Computed values

Mg8Pd2Sn3 in Cmmm; r²SCAN; EFG V_zz (Pd): -1.91 ×10²¹ V/m²; η of the EFG at Pd: 0.06; magnitude of the Pd quadrupole coupling constant: 30.4 MHz; highest-frequency Pd NQR line: 9.12 MHz
TaCuGe in Pnma; r²SCAN; EFG V_zz (Ta): 5.14 ×10²¹ V/m²; η of the EFG at Ta: 0.31; magnitude of the Ta quadrupole coupling constant: 394 MHz; highest-frequency Ta NQR line: 83.7 MHz; EFG V_zz (Cu): 1.39 ×10²¹ V/m²; η of the EFG at Cu: 0.52